Calculated properties

When a neutral Si vacancy defect (VSi) in Li2SiO3 in Cmc21 (36 atoms/cell) is calculated with DFT-PBEsol, the average outward displacement of the defect's nearest neighbors is -0.142 Å and the largest displacement of a host atom is 0.778 Å.